Calculated properties

According to WC, ordered CdGe$_{0.5}$Si$_{0.5}$As$_{0.5}$P$_{1.5}$ [P1] (remark: doubtful: it includes the strain energy of another functional's geometry) has a Cd$_2$GeSiP$_4$–Cd$_2$GeSiAs$_4$ mixing energy (I$\bar{4}$ endmembers as reference) of 3.142 meV/atom.